DFT results

r²SCAN+rVV10 with HSE06 band edges run on orthorhombic CsPbBr3(010)/tetragonal Pb2ZrTiO6(110) [perovskite (100)] heterojunction finished: valence band lineup (CsPbBr3 measured from Pb2ZrTiO6) = 1.69 eV, conduction band lineup (CsPbBr3 measured from Pb2ZrTiO6) = -0.107 eV
r²SCAN+rVV10 run on TiSi2(001) [Fddd]/cubic BaSnO3(100) interface, lattice match 3 finished: shortest interatomic distance across the interface = 1.71 Å, potential step due to the interface dipole = 0.101 eV
r²SCAN+rVV10 run on orthorhombic TiGe2(010)/cubic SrS(100) interface (remark: this method failed a lab check: work of separation) finished: work of separation = 0.655 J m⁻²
r²SCAN+rVV10 run on P3121 AlPO4(10-10) on C2/c Nb2O5(100) finished: work of separation = 0.910 J m⁻², shortest interatomic distance across the interface = 1.77 Å, potential step due to the interface dipole = -1.77 eV
r2SCAN run on Zr3P(001) surface (space group Pnma, orthorhombic) finished: surface energy per unit area = 1.92 J m⁻²
r²SCAN+rVV10 run on cubic TaN(100)/rhombohedral RbDyS2(10-14) interface (remark: this method failed a lab check: work of separation) finished: work of separation = 0.887 J m⁻²
HSE06+SOC run on ZnCdSe (6.25% Zn)/MgSSe (81.25% Se) heterojunction, strained to InP (001) finished: conduction band lineup (MgS0.1875Se0.8125 measured from Zn0.0625Cd0.9375Se) = 1.24 eV, valence band lineup (Zn0.0625Cd0.9375Se measured from MgS0.1875Se0.8125) = 1.01 eV, computed energy gap of Zn0.0625Cd0.9375Se = 1.36 eV, computed energy gap of MgS0.1875Se0.8125 = 3.61 eV
r²SCAN+rVV10 run on cubic Ir(100)/tetragonal WO3(001) interface finished: shortest interatomic distance across the interface = 2.04 Å, potential step due to the interface dipole = -0.591 eV